| formula | symmetry | functional | density ρ [g/cm3] | Fermi-level density of states [per eV per atom] |
|---|---|---|---|---|
| BaPdH2 | P4/mmm | PBEsol | 6.75 | 0.40 |